DFT results

crystal  space group  case  method  remark  result
reaction Al(N(CH3)2)3* → Al(N(CH3)2)2* + N(CH3)2* on Al-terminated Al3Ta(110)  -  -  harmonic transition-state theory on r²SCAN+rVV10//rev-vdW-DF2  the same calculation in rev-vdW-DF2 missed its lab check on barriers  log10 of the forward rate constant in s⁻¹ (200 °C) 4.2; log10 of the forward rate constant in s⁻¹ (300 °C) 5.6; log10 of the forward rate constant in s⁻¹ (400 °C) 6.7; log10 of the backward rate constant in s⁻¹ (300 °C, per site at unit coverages) 4.9; log10 of the reaction probability per collision from the gas (300 °C) 0.0
gaseous HOCH2CH2OH  -  name: ethylene glycol  binary-encounter-Bethe (BEB) theory on Hartree-Fock orbitals with an ωB97M-V threshold  not checked against measurements  electron energy at the peak of the ionization cross section 89 eV
bare Ru(0001)  -  surface Ru atom (bonded to H and 9 Ru; level with the adsorbate-free surface's top heavy atom; one of 3 alike) beside the adsorbed product of the step aniline → NHPh* + H* (aniline dissociates at a bond to H), coverage 0.99 per nm²  RPBE ΔSCF on r²SCAN+rVV10 geometries  its lab check passed, but had no case like this; the product may have lower forms  core-level Ru 3d5/2 binding energy (from the Fermi level, calibrated to one measured line) 279.69 eV; core-level Ru 3d5/2 binding-energy shift (relative to the substrate's own line) -0.30 eV
tetragonal (P42/nmc) HfO2 co-doped with Gd on 6.25% and Ce on 3.12% of the cation sites, with compensating vacancies on 1.56% of the O sites  -  fully relaxed, single Hf29Gd2CeO63 SQS  DFT (r2SCAN)  the same calculation in r2SCAN+rVV10 missed its lab check; the tetragonal cell has distorted in this method  energy relative to the polar Pca21 phase 33.3 meV per formula unit
a-InGaZnO (In:Ga:Zn = 1:2:1)  -  O atom (bonded to 1 In, 1 Ga and 1 Zn; 2.64 Å from the defect) at interstitial H (charge -1; as H on metal; nearest metals Ga at 1.7 Å, In at 2.1 Å, In at 2.4 Å, Zn at 2.8 Å and In at 3.0 Å)  LAK on r²SCAN geometries  such values missed their lab check; a learned potential made the glass; usually not the lowest form at this charge; includes a lasting rearrangement of the glass  quadrupole coupling C_Q of ¹⁷O 3.93 MHz
diamond cubic Si  Fd-3m  interstitial vanadium (V, which isn't a vacancy), charge 0, spin 5/2, about Td symmetry, nucleus: Si with 4 Si at 2.36 Å, 6.09 Å from the atom with the most spin, mean of 24 alike  PBEsol on HSE06 geometries  the ground state is unsure; the isotropic part lacks core polarization  isotropic ²⁹Si hyperfine coupling a -3.27 MHz; axial ²⁹Si hyperfine coupling b (A∥ = a + 2b) -0.16 MHz
RuAl(110) (clean surface)  -  surface Ru atom (bonded to 6 Al and 4 Ru, and to S of the adsorbate; 0.1 Å above the adsorbate-free surface's top heavy atom; one of 2 alike) beside adsorbed atomic S, areal coverage of 1.00 per square nanometer  r²SCAN on r²SCAN+rVV10 geometries  -  Bader charge of Ru (ground state) -1.36 e; Bader charge of Ru (with the core hole, counting its charge) -1.30 e
reaction Ir(MeCp)(chd)* → Ir(chd)* + (MeCp)* on Ir(111) precovered with 5.0 O per nm²  -  1.61 nm² cell, chd: 1,3-cyclohexadiene  RPBE//rev-vdW-DF2  the barrier may be too high, as the path starts above the reactants' lowest state; DFT didn't follow the whole path; the reactant is unbound in this method, so this means little  activation barrier from the adsorbed reactant 1.06 eV